* gaseous RuMe2, name: dimethylruthenium: binary-encounter-Bethe (BEB) theory on G0W0 levels//ωB97X-D3(BJ) (remark: not checked against measurements) electron-impact ionization rate coefficient (Maxwellian electrons, kT = 2 eV) 1.1e-15 m³/s, electron-impact ionization rate coefficient (Maxwellian electrons, kT = 3 eV) 6.3e-15 m³/s, electron-impact ionization rate coefficient (Maxwellian electrons, kT = 5 eV) 3.1e-14 m³/s, electron-impact ionization rate coefficient (Maxwellian electrons, kT = 10 eV) 1.3e-13 m³/s
* gaseous In(OEt), name: ethoxoindium: binary-encounter-Bethe (BEB) theory on G0W0 levels//ωB97X-D3(BJ) (remark: not checked against measurements) electron-impact ionization rate coefficient (Maxwellian electrons, kT = 2 eV) 4.8e-16 m³/s, electron-impact ionization rate coefficient (Maxwellian electrons, kT = 3 eV) 3.3e-15 m³/s, electron-impact ionization rate coefficient (Maxwellian electrons, kT = 5 eV) 1.9e-14 m³/s, electron-impact ionization rate coefficient (Maxwellian electrons, kT = 10 eV) 8.9e-14 m³/s
* gaseous FeS, name: iron monosulfide: binary-encounter-Bethe (BEB) theory on Hartree-Fock orbitals with an ωB97M-V threshold (remark: not checked against measurements) electron-impact ionization rate coefficient (Maxwellian electrons, kT = 2 eV) 7.5e-16 m³/s, electron-impact ionization rate coefficient (Maxwellian electrons, kT = 3 eV) 4.5e-15 m³/s, electron-impact ionization rate coefficient (Maxwellian electrons, kT = 5 eV) 2.1e-14 m³/s, electron-impact ionization rate coefficient (Maxwellian electrons, kT = 10 eV) 8.1e-14 m³/s
* gaseous RhCp(N2), name: (cyclopentadienyl)(dinitrogen)rhodium: binary-encounter-Bethe (BEB) theory on G0W0 levels//ωB97X-D3(BJ) (remark: not checked against measurements; a ground state's spin is unsure) electron-impact ionization rate coefficient (Maxwellian electrons, kT = 2 eV) 1.7e-15 m³/s, electron-impact ionization rate coefficient (Maxwellian electrons, kT = 3 eV) 9.2e-15 m³/s, electron-impact ionization rate coefficient (Maxwellian electrons, kT = 5 eV) 4.3e-14 m³/s, electron-impact ionization rate coefficient (Maxwellian electrons, kT = 10 eV) 1.8e-13 m³/s
* gaseous GeH3Ph, name: phenylgermane: binary-encounter-Bethe (BEB) theory on G0W0 levels//ωB97X-D3(BJ) (remark: not checked against measurements) electron-impact ionization rate coefficient (Maxwellian electrons, kT = 2 eV) 5.9e-16 m³/s, electron-impact ionization rate coefficient (Maxwellian electrons, kT = 3 eV) 4.5e-15 m³/s, electron-impact ionization rate coefficient (Maxwellian electrons, kT = 5 eV) 2.8e-14 m³/s, electron-impact ionization rate coefficient (Maxwellian electrons, kT = 10 eV) 1.4e-13 m³/s
* gaseous Hf(SiMe3)Cl3, name: trichloro(trimethylsilyl)hafnium: binary-encounter-Bethe (BEB) theory on G0W0 levels//ωB97X-D3(BJ) (remark: not checked against measurements) electron-impact ionization rate coefficient (Maxwellian electrons, kT = 2 eV) 7.1e-16 m³/s, electron-impact ionization rate coefficient (Maxwellian electrons, kT = 3 eV) 5.9e-15 m³/s, electron-impact ionization rate coefficient (Maxwellian electrons, kT = 5 eV) 3.9e-14 m³/s, electron-impact ionization rate coefficient (Maxwellian electrons, kT = 10 eV) 2e-13 m³/s
* gaseous RhClBr2, name: dibromochlororhodium: binary-encounter-Bethe (BEB) theory on G0W0 levels//ωB97X-D3(BJ) (remark: not checked against measurements; a ground state's spin is unsure) electron-impact ionization rate coefficient (Maxwellian electrons, kT = 2 eV) 5.6e-16 m³/s, electron-impact ionization rate coefficient (Maxwellian electrons, kT = 3 eV) 4.6e-15 m³/s, electron-impact ionization rate coefficient (Maxwellian electrons, kT = 5 eV) 2.8e-14 m³/s, electron-impact ionization rate coefficient (Maxwellian electrons, kT = 10 eV) 1.4e-13 m³/s
* gaseous W(NtBu)(NMe2), name: (tert-butylimido)(dimethylamido)tungsten: binary-encounter-Bethe (BEB) theory on G0W0 levels//ωB97X-D3(BJ) (remark: not checked against measurements; a ground state's spin is unsure) electron-impact ionization rate coefficient (Maxwellian electrons, kT = 2 eV) 1.7e-15 m³/s, electron-impact ionization rate coefficient (Maxwellian electrons, kT = 3 eV) 1e-14 m³/s, electron-impact ionization rate coefficient (Maxwellian electrons, kT = 5 eV) 5.2e-14 m³/s, electron-impact ionization rate coefficient (Maxwellian electrons, kT = 10 eV) 2.3e-13 m³/s
* gaseous SiMe3F, name: fluorotrimethylsilane: binary-encounter-Bethe (BEB) theory on G0W0 levels//ωB97X-D3(BJ) (remark: not checked against measurements) electron-impact ionization rate coefficient (Maxwellian electrons, kT = 2 eV) 1.6e-16 m³/s, electron-impact ionization rate coefficient (Maxwellian electrons, kT = 3 eV) 1.7e-15 m³/s, electron-impact ionization rate coefficient (Maxwellian electrons, kT = 5 eV) 1.4e-14 m³/s, electron-impact ionization rate coefficient (Maxwellian electrons, kT = 10 eV) 8.2e-14 m³/s
* gaseous Ti(CH2tBu)Cl3, name: trichloro(neopentyl)titanium: binary-encounter-Bethe (BEB) theory on G0W0 levels//ωB97X-D3(BJ) (remark: not checked against measurements) electron-impact ionization rate coefficient (Maxwellian electrons, kT = 2 eV) 4.6e-16 m³/s, electron-impact ionization rate coefficient (Maxwellian electrons, kT = 3 eV) 4.6e-15 m³/s, electron-impact ionization rate coefficient (Maxwellian electrons, kT = 5 eV) 3.4e-14 m³/s, electron-impact ionization rate coefficient (Maxwellian electrons, kT = 10 eV) 1.9e-13 m³/s
* gaseous V(NtBu)F3, name: (tert-butylimido)trifluorovanadium: binary-encounter-Bethe (BEB) theory on G0W0 levels//ωB97X-D3(BJ) (remark: not checked against measurements) electron-impact ionization rate coefficient (Maxwellian electrons, kT = 2 eV) 1.7e-16 m³/s, electron-impact ionization rate coefficient (Maxwellian electrons, kT = 3 eV) 1.9e-15 m³/s, electron-impact ionization rate coefficient (Maxwellian electrons, kT = 5 eV) 1.7e-14 m³/s, electron-impact ionization rate coefficient (Maxwellian electrons, kT = 10 eV) 1.1e-13 m³/s
* gaseous PbMe2, name: dimethyllead: binary-encounter-Bethe (BEB) theory on G0W0 levels//ωB97X-D3(BJ) (remark: not checked against measurements; too low, as an outer core shell is left out) electron-impact ionization rate coefficient (Maxwellian electrons, kT = 2 eV) 8.1e-16 m³/s, electron-impact ionization rate coefficient (Maxwellian electrons, kT = 3 eV) 4.8e-15 m³/s, electron-impact ionization rate coefficient (Maxwellian electrons, kT = 5 eV) 2.4e-14 m³/s, electron-impact ionization rate coefficient (Maxwellian electrons, kT = 10 eV) 1e-13 m³/s
* gaseous Li(Me-amd), name: (N,N'-dimethylacetamidinato)lithium: binary-encounter-Bethe (BEB) theory on G0W0 levels//ωB97X-D3(BJ) (remark: not checked against measurements) electron-impact ionization rate coefficient (Maxwellian electrons, kT = 2 eV) 1.1e-15 m³/s, electron-impact ionization rate coefficient (Maxwellian electrons, kT = 3 eV) 6.4e-15 m³/s, electron-impact ionization rate coefficient (Maxwellian electrons, kT = 5 eV) 3.2e-14 m³/s, electron-impact ionization rate coefficient (Maxwellian electrons, kT = 10 eV) 1.5e-13 m³/s
* gaseous Ge(SH)3, name: tris(sulfanyl)germanium: binary-encounter-Bethe (BEB) theory on G0W0 levels//ωB97X-D3(BJ) (remark: not checked against measurements) electron-impact ionization rate coefficient (Maxwellian electrons, kT = 2 eV) 7.9e-16 m³/s, electron-impact ionization rate coefficient (Maxwellian electrons, kT = 3 eV) 5.6e-15 m³/s, electron-impact ionization rate coefficient (Maxwellian electrons, kT = 5 eV) 3.2e-14 m³/s, electron-impact ionization rate coefficient (Maxwellian electrons, kT = 10 eV) 1.4e-13 m³/s
* gaseous RuH2F2, name: difluorodihydridoruthenium: binary-encounter-Bethe (BEB) theory on G0W0 levels//ωB97X-D3(BJ) (remark: not checked against measurements) electron-impact ionization rate coefficient (Maxwellian electrons, kT = 2 eV) 9.4e-17 m³/s, electron-impact ionization rate coefficient (Maxwellian electrons, kT = 3 eV) 1e-15 m³/s, electron-impact ionization rate coefficient (Maxwellian electrons, kT = 5 eV) 8.1e-15 m³/s, electron-impact ionization rate coefficient (Maxwellian electrons, kT = 10 eV) 4.9e-14 m³/s
* gaseous PH2(vinyl), name: vinylphosphine: binary-encounter-Bethe (BEB) theory on G0W0 levels//ωB97X-D3(BJ) (remark: not checked against measurements) electron-impact ionization rate coefficient (Maxwellian electrons, kT = 2 eV) 3e-16 m³/s, electron-impact ionization rate coefficient (Maxwellian electrons, kT = 3 eV) 2.4e-15 m³/s, electron-impact ionization rate coefficient (Maxwellian electrons, kT = 5 eV) 1.5e-14 m³/s, electron-impact ionization rate coefficient (Maxwellian electrons, kT = 10 eV) 7.4e-14 m³/s
* gaseous n-C6H14, name: hexane: binary-encounter-Bethe (BEB) theory on G0W0 levels//ωB97X-D3(BJ) (remark: not checked against measurements) electron-impact ionization rate coefficient (Maxwellian electrons, kT = 2 eV) 2.5e-16 m³/s, electron-impact ionization rate coefficient (Maxwellian electrons, kT = 3 eV) 2.6e-15 m³/s, electron-impact ionization rate coefficient (Maxwellian electrons, kT = 5 eV) 2e-14 m³/s, electron-impact ionization rate coefficient (Maxwellian electrons, kT = 10 eV) 1.2e-13 m³/s
* gaseous Nb(vinyl)F4, name: tetrafluoro(vinyl)niobium: binary-encounter-Bethe (BEB) theory on G0W0 levels//ωB97X-D3(BJ) (remark: not checked against measurements) electron-impact ionization rate coefficient (Maxwellian electrons, kT = 2 eV) 1.2e-16 m³/s, electron-impact ionization rate coefficient (Maxwellian electrons, kT = 3 eV) 1.3e-15 m³/s, electron-impact ionization rate coefficient (Maxwellian electrons, kT = 5 eV) 1.1e-14 m³/s, electron-impact ionization rate coefficient (Maxwellian electrons, kT = 10 eV) 7e-14 m³/s
* gaseous InCl3(NMe3), name: trichloro(trimethylamine)indium: binary-encounter-Bethe (BEB) theory on Hartree-Fock orbitals with an ωB97M-V threshold (remark: not checked against measurements) electron-impact ionization rate coefficient (Maxwellian electrons, kT = 2 eV) 3.2e-16 m³/s, electron-impact ionization rate coefficient (Maxwellian electrons, kT = 3 eV) 3.3e-15 m³/s
* gaseous MnBr(CO)4, name: bromotetracarbonylmanganese: binary-encounter-Bethe (BEB) theory on G0W0 levels//ωB97X-D3(BJ) (remark: not checked against measurements) electron-impact ionization rate coefficient (Maxwellian electrons, kT = 2 eV) 5.5e-16 m³/s, electron-impact ionization rate coefficient (Maxwellian electrons, kT = 3 eV) 3.9e-15 m³/s, electron-impact ionization rate coefficient (Maxwellian electrons, kT = 5 eV) 2.4e-14 m³/s, electron-impact ionization rate coefficient (Maxwellian electrons, kT = 10 eV) 1.2e-13 m³/s
* gaseous InH2Et, name: ethyldihydridoindium: binary-encounter-Bethe (BEB) theory on G0W0 levels//ωB97X-D3(BJ) (remark: not checked against measurements) electron-impact ionization rate coefficient (Maxwellian electrons, kT = 2 eV) 3.5e-16 m³/s, electron-impact ionization rate coefficient (Maxwellian electrons, kT = 3 eV) 2.7e-15 m³/s, electron-impact ionization rate coefficient (Maxwellian electrons, kT = 5 eV) 1.7e-14 m³/s, electron-impact ionization rate coefficient (Maxwellian electrons, kT = 10 eV) 8.4e-14 m³/s
* gaseous MoF2, name: molybdenum difluoride: binary-encounter-Bethe (BEB) theory on G0W0 levels//ωB97X-D3(BJ) (remark: not checked against measurements) electron-impact ionization rate coefficient (Maxwellian electrons, kT = 2 eV) 2.6e-16 m³/s, electron-impact ionization rate coefficient (Maxwellian electrons, kT = 3 eV) 1.8e-15 m³/s, electron-impact ionization rate coefficient (Maxwellian electrons, kT = 5 eV) 1.1e-14 m³/s, electron-impact ionization rate coefficient (Maxwellian electrons, kT = 10 eV) 5.2e-14 m³/s
* gaseous C2F5CH2OH, name: 2,2,3,3,3-pentafluoro-1-propanol: binary-encounter-Bethe (BEB) theory on G0W0 levels//ωB97X-D3(BJ) (remark: not checked against measurements) electron-impact ionization rate coefficient (Maxwellian electrons, kT = 2 eV) 4.9e-17 m³/s, electron-impact ionization rate coefficient (Maxwellian electrons, kT = 3 eV) 6.7e-16 m³/s, electron-impact ionization rate coefficient (Maxwellian electrons, kT = 5 eV) 7e-15 m³/s, electron-impact ionization rate coefficient (Maxwellian electrons, kT = 10 eV) 5.4e-14 m³/s
* gaseous HfEtCl, name: chloro(ethyl)hafnium: binary-encounter-Bethe (BEB) theory on G0W0 levels//ωB97X-D3(BJ) (remark: not checked against measurements; the spin-orbit correction may lower a closed shell slightly too much) electron-impact ionization rate coefficient (Maxwellian electrons, kT = 2 eV) 1.5e-15 m³/s, electron-impact ionization rate coefficient (Maxwellian electrons, kT = 3 eV) 7.5e-15 m³/s, electron-impact ionization rate coefficient (Maxwellian electrons, kT = 5 eV) 3.4e-14 m³/s, electron-impact ionization rate coefficient (Maxwellian electrons, kT = 10 eV) 1.4e-13 m³/s